DFT results

## BaIr2Cd in R-3m, no. 166
DFT-PBEsol results
elastic constant C33: 116.5 GPa
elastic constant C44: 8.34 GPa
Poisson's ratio (Hill average): 0.338

## Ba2Cd3Ge in R-3m
DFT-HSE06 results
elastic constant C33: 50.76 GPa
elastic constant C44: 18.88 GPa
Poisson's ratio (Hill average): 0.275
longitudinal speed of sound in a polycrystal: 3.031 km/s
transverse speed of sound in a polycrystal: 1.690 km/s
elastic Debye temperature: 182.4 K

## Mo3SnS7Te in P3m1, no. 156
HSE06+D3(BJ) results
elastic constant C33: 75.40 GPa
elastic constant C44: 10.14 GPa
Poisson's ratio (Hill average): 0.274

## BaNiZnAl2 in I4mm, no. 107
DFT-PBEsol results
elastic constant C33: 67.11 GPa
elastic constant C44: 38.09 GPa
Poisson's ratio (Hill average): 0.338
longitudinal speed of sound in a polycrystal: 4.019 km/s
transverse speed of sound in a polycrystal: 1.989 km/s
elastic Debye temperature: 244.0 K

## Ba3PtAu2Sb3 in R32, no. 155
DFT-PBEsol results
elastic constant C33: 70.72 GPa
elastic constant C44: 22.39 GPa
Poisson's ratio (Hill average): 0.302
longitudinal speed of sound in a polycrystal: 3.262 km/s
transverse speed of sound in a polycrystal: 1.736 km/s
elastic Debye temperature: 186.2 K

## Ti2AgPtGa2 in P-6m2, no. 187
DFT-PBEsol results
elastic constant C33: 210.9 GPa
elastic constant C44: 42.34 GPa
Drude plasma energy (mean over directions): 4.635 eV
Drude plasma energy (in the basal plane): 2.995 eV
Drude plasma energy (along c): 6.819 eV
resistivity times mean free path, ρλ (mean over directions): 9.615 10⁻¹⁶ Ω m²

## BaHSI in P63mc, no. 186
DFT-HSE06 results
elastic constant C33: 24.02 GPa
elastic constant C44: 7.26 GPa
Poisson's ratio (Hill average): 0.333
longitudinal speed of sound in a polycrystal: 2.704 km/s
transverse speed of sound in a polycrystal: 1.354 km/s
elastic Debye temperature: 139.2 K

## PtAg5 in P-62m, no. 189
DFT-PBEsol results
elastic constant C33: 226.0 GPa
elastic constant C44: 33.76 GPa
Drude plasma energy (mean over directions): 6.886 eV
Drude plasma energy (in the basal plane): 6.996 eV
Drude plasma energy (along c): 6.661 eV
resistivity times mean free path, ρλ (mean over directions): 10.35 10⁻¹⁶ Ω m²

## Cd4SnS5 in I4/mmm, no. 139
DFT-PBEsol results
elastic constant C33: 141.2 GPa
elastic constant C44: 29.59 GPa
Poisson's ratio (Hill average): 0.311
longitudinal speed of sound in a polycrystal: 4.518 km/s
transverse speed of sound in a polycrystal: 2.366 km/s
elastic Debye temperature: 288.4 K

## Mg2In2O5 in R3m, no. 160
DFT-PBEsol results
elastic constant C33: 199.0 GPa
elastic constant C44: 47.08 GPa
Poisson's ratio (Hill average): 0.350
longitudinal speed of sound in a polycrystal: 6.199 km/s
transverse speed of sound in a polycrystal: 2.979 km/s
elastic Debye temperature: 424.6 K

## PbCd5Te5S in R3
DFT-r2SCAN results
elastic constant C33: 56.10 GPa
elastic constant C44: 10.65 GPa
highest zone-centre vibration of the computed cell: 255.5 cm⁻¹
energy of mixing from PbCd5S6 and PbCd5Te6 in the R3 structure: 19.42 meV/atom
Poisson's ratio (Hill average): 0.379
longitudinal speed of sound in a polycrystal: 2.922 km/s

## AlSiCN in P3m1, no. 156
DFT-PBEsol results
elastic constant C33: 429.1 GPa
elastic constant C44: 114.1 GPa
Poisson's ratio (Hill average): 0.223
Vickers hardness (empirical estimate): 21.55 GPa
longitudinal speed of sound in a polycrystal: 11.13 km/s
transverse speed of sound in a polycrystal: 6.649 km/s

## KAgZrF6 in P312
DFT-PBEsol results
elastic constant C33: 19.20 GPa
elastic constant C44: 9.99 GPa
Poisson's ratio (Hill average): 0.345
longitudinal speed of sound in a polycrystal: 3.020 km/s
transverse speed of sound in a polycrystal: 1.469 km/s
elastic Debye temperature: 185.5 K

## LaPdZnGe2 in I-4m2, no. 119
DFT-PBEsol results
elastic constant C33: 171.3 GPa
elastic constant C44: 45.36 GPa
Poisson's ratio (Hill average): 0.304
longitudinal speed of sound in a polycrystal: 4.563 km/s
transverse speed of sound in a polycrystal: 2.421 km/s
elastic Debye temperature: 302.9 K

## TiWS3Se in P3m1, no. 156
rVV10 results
elastic constant C33: 55.44 GPa
elastic constant C44: 8.53 GPa
Poisson's ratio (Hill average): 0.280

## MgAg2SiS4 in I-42m, no. 121
DFT (LDA) results
elastic constant C33: 92.18 GPa
elastic constant C44: 24.99 GPa
Poisson's ratio (Hill average): 0.385
longitudinal speed of sound in a polycrystal: 4.997 km/s
transverse speed of sound in a polycrystal: 2.165 km/s
elastic Debye temperature: 266.3 K